{"compound": "wurtzite GaN with Mg on 16.7% of the cation sites and Si on 16.7% of the cation sites", "system": "(0001) film at 0% biaxial strain, one quasi-random Ga32Mg8Si8N48 cell", "method": "LDA", "remark": "the same calculation in r2SCAN+rVV10 missed its lab check", "ε∞ (E ⊥ c)": 5.31, "high-frequency dielectric constant parallel to the c axis": 5.49}
{"compound": "dissociative electron ionisation of an isolated RuOCl molecule into RuCl⁺, atomic oxygen and 2 outgoing electrons", "method": "B2GP-PLYP-D3(BJ)//ωB97X-D3(BJ)", "remark": "not checked against measurements; a ground state's spin is unsure", "0 K thermochemical limit for the reaction [eV]": 13.05}
{"compound": "splitting of SiI3N(CH3)2* into N(CH3)2* and SiI3* on the TaSi2(10-12) surface with silicon as the outermost layer", "method": "RPBE//rev-vdW-DF2", "remark": "not checked against measurements", "surface reaction energy ΔE, each adsorbate in its own cell [eV]": -1.06}
{"compound": "atomic Cl adsorbed on fluorinated monoclinic HfO2(-111), with 18.3 F per nm²", "system": "adsorbate density 0.76 nm^-2", "method": "rev-vdW-DF2//r2SCAN+rVV10", "remark": "not checked against measurements; the surface is metastable, as it has a lower form; a bond of the surface opens", "adsorption energy (negative if bound) [eV]": -0.40, "adsorption energy relative to ½ Cl2 [eV]": 1.01}
{"compound": "reaction CH2CH2OH* + O* → CHCH2OH* + OH* on the Ru(0001) surface", "method": "optB88-vdW//rev-vdW-DF2", "remark": "the same calculation in rev-vdW-DF2 missed its lab check", "ΔE‡ from the separately adsorbed reactants [eV]": 1.47}
{"compound": "Lu2Ni3Si5", "space_group": "Ibam, No. 72", "system": "DFT-r2SCAN optimised structure, c0 < a0 < b0", "method": "r2SCAN", "ballistic-limit conductance per cross-sectional area, current crossing the (111) plane [×10¹⁵ S/m²]": 0.343}
{"compound": "TiO2 in the rutile structure", "system": "(110) film clamped to the lattice of SnO2, space group Ima2, the ideal rutile cell's axes a ≤ b", "method": "PBEsol on r2SCAN+rVV10 geometries", "remark": "this method missed its lab check", "optical dielectric constant along the a axis": 6.92, "ε∞ (E ∥ b)": 6.92, "high-frequency dielectric constant along c": 7.01}
{"compound": "gas-phase oxidative addition CoCp(CO) + CH3CH2I → Co(C2H5)CpI(CO)", "method": "ωB97X-D3(BJ)", "remark": "spin-contaminated", "singlet TS entropy relative to isolated reactants (T = 298 K, p = 1 bar) [J/(mol K)]": -187.0, "zero-point energy of the singlet transition state relative to the separated reactants [kJ/mol]": -0.7}
{"compound": "zirconium nitride", "space_group": "Fm-3m, No. 225", "system": "vacancy-mediated Al diffusion, substitutional on the N site, paired with V_N", "method": "HSE06 on r2SCAN geometries", "remark": "not checked against measurements; a hybrid on so coarse a k-mesh is unreliable in a metal; activation energies built on it missed their lab check", "Em (3D) [eV]": 2.45}
{"compound": "added carbon atom in amorphous TaN", "system": "in one cell, at the highest saddle of the easiest endless path, with nearby atoms N 1.87, Ta 2.04, Ta 2.05, Ta 2.20 Å away, without zero-point energy", "method": "RPBE on rescaled r2SCAN geometries", "remark": "not checked against measurements; for H in metallic glasses such barriers are mostly above the measured ones; a learned potential made the glass", "activation energy of permeation (per atom, from diamond) [eV]": 3.12}
{"compound": "ZrO2:Y (12.5 cat%) in the monoclinic P21/c phase with compensating V_O on 3.12% of sites", "system": "epitaxial constraint: polar phase (001), biaxial strain +2%, orientation of lowest energy for this phase, 1 SQS, Zr28Y4O62", "method": "r2SCAN", "remark": "not checked against measurements", "average clamped static dielectric constant": 19.8, "out-of-plane static dielectric constant at constant strain, long and twofold axes lying in the film plane": 21.9, "ε∞ (mean)": 4.67, "lowest eigenvalue of the clamped static dielectric tensor": 17.3, "intermediate principal clamped static permittivity ε^S": 20.2, "largest principal static dielectric constant at fixed strain": 22.0}
{"compound": "atomic chlorine on the silicon-terminated (112) face of tetragonal MoSi2 precovered with oxygen at 14.5 atoms/nm²", "system": "A = 1.24 nm²", "method": "RPBE//rev-vdW-DF2", "remark": "the same calculation in rev-vdW-DF2 missed its lab check on clean surfaces; the surface itself rearranges; the layer rearranges into a higher form than its reference, and a lower one may exist; the layer has a lower arrangement that the search missed; may include a further rebuilding of the surface", "adsorption energy E_ads (negative = bound) [eV]": -2.88, "ΔE_ads relative to the clean surface (positive = weaker adsorption) [eV]": 0.57}
{"compound": "a-In–Ga–Zn–O with cation ratio In:Ga:Zn = 1:3:6", "system": "O atom (bonded to 1 In, 1 Ga and 2 Zn; to 1 In, 1 Ga and 1 Zn without the defect; 3.45 Å from the defect) at interstitial H (charge +1; as a hydroxyl; nearest metals Zn at 2.5 Å, Zn at 2.5 Å, Zn at 2.5 Å, In at 2.6 Å and Zn at 3.1 Å)", "method": "LAK on r2SCAN geometries", "remark": "such values missed their lab check; a learned potential made the glass", "¹⁷O quadrupole coupling C_Q (eQV_zz/h) [MHz]": 3.66}
{"compound": "loss of one H from AlH2(N(CH3)2)* to form AlH(N(CH3)2)* and H* on mixed Al/Co-terminated CoAl(110)", "method": "optB88-vdW//rev-vdW-DF2", "remark": "this method puts whole depositions too far uphill", "surface reaction energy ΔE, each adsorbate in its own cell [eV]": -0.15}
{"compound": "AlMe3 adsorbed on bare Pt(111)", "system": "associative (non-dissociative) adsorption at 0.94 nm⁻²", "method": "rev-vdW-DF2", "remark": "the same calculation in r2SCAN+rVV10 missed its lab check; counts from the monomer, though the vapour can be largely dimers; at best metastable, as a reacted form is lower in r2SCAN+rVV10", "adsorption energy (negative if bound) [eV]": -0.49}
{"compound": "the second transition state in the aqueous cleavage of the Si-Si bond of SiH2(OH)-SiH(SiH3)2 (a cluster model of silicon) by HF2⁻", "system": "3 further explicit waters, etchant at 1 mol/L, associative path; at this point: Si-Si breaks", "method": "B3LYP-D4/C-PCM", "Si(central)–Si(leaving) bond length [Å]": 3.143, "absolute value of the imaginary frequency [1/cm]": 92}
{"compound": "a-In–Ga–Zn–O with cation ratio In:Ga:Zn = 1:2:1", "system": "H atom (neighbours Ga at 1.58 Å (which has 3 O), In at 2.01 Å (5 O); nearest O at 2.46 and 2.72 Å) at an O vacancy holding two H (charge +2; as one H on metal and a hydroxyl; the missing O was bonded to 1 In, 2 Ga and 1 Zn; nearest metals Ga at 1.7 Å, Ga at 2.2 Å, In at 2.4 Å, Zn at 2.5 Å and Zn at 3.6 Å)", "method": "LAK on r2SCAN geometries", "remark": "such values missed their lab check, which had only other elements; a learned potential made the glass", "²H quadrupole coupling constant C_Q [MHz]": 0.082, "EFG tensor asymmetry": 0.30}
{"compound": "single Co atom on free-standing pristine h-BN monolayer", "method": "r2SCAN+rVV10", "remark": "this method missed its lab check", "−ΔE_ads at the most stable site, relative to the free atom [eV]": 0.76, "ETS (through-sheet penetration, free atom = 0) [eV]": 4.73, "energy at the most stable site relative to bulk Co [eV]": 4.14, "energy at the through-sheet saddle point with respect to bulk cobalt [eV]": 9.63}
{"compound": "hafnium disilicide", "space_group": "Cmcm, No. 63", "system": "0.2 at.% Hf-rich", "method": "PBEsol + transition-state theory with r2SCAN vibrations", "remark": "the same calculation in r2SCAN missed its lab check on diffusion in compounds; a lower path may exist", "Ea of the net-transport (non-tracer) diffusivity of Hf along a at 300 °C [eV]": 2.15, "base-10 logarithm of the net-transport diffusion coefficient of hafnium along [100], as distinct from its tracer value, in cm²/s at 100 °C": -35.6, "base-10 logarithm of the net-transport diffusion coefficient of hafnium along [100], as distinct from its tracer value, in cm²/s at 300 °C": -25.5, "base-10 logarithm of the net-transport diffusion coefficient of hafnium along [100], as distinct from its tracer value, in cm²/s at 400 °C": -22.6}
{"compound": "Ni–Xe pair (neutral atoms, isolated)", "system": "lowest state found, classical two-body scattering using the repulsive portion of V(R), COM collision energy", "method": "scalar-relativistic MP2", "remark": "not checked against measurements; less sure, as one determinant describes the pair poorly; far from CCSD(T), as second order isn't enough", "diffusion cross-section Q⁽¹⁾ at E = 100 eV [Å²]": 4.30}
{"compound": "gaseous Mg(guan)2", "system": "guan: N,N'-diisopropyl-2-dimethylamidoguanidinato", "method": "PBE0-D3(BJ)", "dipole moment μ [D]": 0.12, "E(HOMO) [eV]": -5.59, "theoretical frontier orbital energy gap [eV]": 5.34, "zero-point vibrational energy [kJ/mol]": 1523.1, "standard molar entropy at 298 K [J/(mol K)]": 825, "harmonic wavenumber of the strongest infrared band [1/cm]": 1528}
{"compound": "SiMe3Cl adsorbed on Si(100)-(2×1), with one Cl on each dimer atom", "system": "associative (non-dissociative) adsorption at 0.85 nm⁻²", "method": "HSE06-D3//r2SCAN+rVV10", "remark": "not checked against measurements", "adsorption energy (negative if bound) [eV]": -0.36}
{"compound": "the gas-phase protolysis Rh(C2H4)2Cp + N2H4 → Rh(NH2NH)(C2H4)2 + CpH", "method": "PBE0-D3(BJ)//ωB97X-D3(BJ)", "remark": "the same calculation in ωB97M-V missed its lab check on transition metals' reaction enthalpies", "molar reaction enthalpy ΔrH at T = 298 K [kJ/mol]": 124.3}
{"compound": "gaseous Cu(nacnac)(NH3)", "system": "name: ammine(N,N'-dimethyl-2,4-pentanediiminato)copper", "method": "binary-encounter-Bethe (BEB) theory on Hartree-Fock orbitals with an ωB97M-V threshold", "remark": "not checked against measurements; Hartree-Fock's electronic state may differ from DFT's", "peak electron-impact total ionization cross section (TICS) [Å²]": 27.6, "incident electron energy at maximum ionization cross section [eV]": 83}